At the HSE06 (partly with r²SCAN force constants) + T-matrix and Boltzmann transport level, a substitutional Mg dopant in cubic diamond (carbon) (charge -2, no free-carrier scattering, 1e20 defects/cm³) (remark: the same calculation in r2SCAN missed its lab check on dopants that give free carriers; from a small supercell, whose images affect the defect strongly) shows a mean defect scattering rate of 4 THz phonons of 0.53 ns⁻¹, a mean defect scattering rate of 6 THz phonons of 4.0 ns⁻¹, a mean defect scattering rate of 8 THz phonons of 49 ns⁻¹, a mean defect scattering rate of 12 THz phonons of 110 ns⁻¹, a mean defect scattering rate of 16 THz phonons of 170 ns⁻¹ and a mean defect scattering rate of 24 THz phonons of 120 ns⁻¹.